Calculated properties

## wurtzite ZnO doped with 8.33% Cd on the cation sites, (0001) monodomain film, in-plane biaxial strain -1%, a single quasi-random Zn44Cd4O48 configuration
PBEsol results
remark: not checked against measurements; the gap is narrow, which makes responses unsure
piezoelectric stress coefficient e33: 1.16 C/m²
piezoelectric stress coefficient e31: -0.73 C/m²
piezoelectric stress coefficient e15: -0.55 C/m²
e31,f: -1.32 C/m²

## InAlP2 (#115), Ru-on-Al substitution
r2SCAN results
d_NN(Ru–P) at q = +1: 2.28 Å
Δr(Ru) from the lattice site, q = +1: 0.00 Å
d_NN(Ru–P) at q = 0: 2.30 Å
Δr(Ru) from the lattice site, q = 0: 0.11 Å